Computed values

L12 AuCu3 [Pm-3m], Pt substituting for Au, 1 in 8 by PET-OMat-S (machine-learned potential) → substitution energy -0.47 eV
CdAs2 [I4122, No. 98], Ir on the Cd site (IrCd), 1 in 8 by optPBE-vdW (remark: doubtful: it includes the strain energy of another functional's geometry) → substitution energy 1.90 eV
monoclinic NbYO4, Re on the Y site (ReY), 1 in 8 by r2SCAN+D3(BJ)-ATM → substitution energy 10.47 eV
InV4C2Sb [P-6m2, No. 187], Ta on the vanadium site (Ta_V) (site 2 of 2), 1 in 16 by PBEsol → substitution energy -0.04 eV
SnSc8Sb5 [I-4, No. 82], Bi on the Sb site (BiSb) (site 1 of 2), 1 in 10 by PBEsol → substitution energy 0.61 eV
rhombohedral BiBaO3, Na on the Bi site (NaBi) (site 2 of 2), 1 in 8 by SevenNet-0 (machine-learned potential) → substitution energy 0.19 eV
In7AlP2Sb6 [Pm], Sn substituting for P (next to 4 In), 1 in 4 by r²SCAN → substitution energy 0.80 eV
ZnZr2N [R-3m, No. 166], Ti on the Zr site (TiZr), 1 in 14 by HSE06 → substitution energy 0.04 eV
ScY12La3 [P4/mmm, No. 123], Sr on the La site (SrLa) (site 2 of 2), 1 in 6 by PBEsol → substitution energy 0.61 eV
PbSi2C3 [P3m1, No. 156], Ga on the Si site (GaSi) (site 1 of 4), 1 in 12 by r²SCAN → substitution energy 1.10 eV
MoO3-II, Ru on the Mo site (RuMo), 1 in 8 by HSE06 (remark: doubtful: it includes the strain energy of another functional's geometry) → substitution energy 5.59 eV
Mo3WSSe7 [P3m1, No. 156], vanadium on the Mo site (site 1 of 3), 1 in 12 by N12 (remark: doubtful: it includes the strain energy of another functional's geometry) → substitution energy 0.27 eV
CaN6 [Fddd], As substituting for N (2-fold site), 1 in 36 by HSE06 → substitution energy 3.37 eV
LiNbO3-type ZnGeO3 [R3c, No. 161], Se on the Ge site (SeGe), 1 in 8 by PBEsol → substitution energy 3.97 eV
MgNiAu6 [P4/mmm], Co substituting for Ni, 1 in 4 by PBEsol → substitution energy 0.67 eV
InRhLa4 [C2/c, No. 15], Al on the In site (AlIn), 1 in 4 by SevenNet-l3i5 (machine-learned potential) → substitution energy 0.27 eV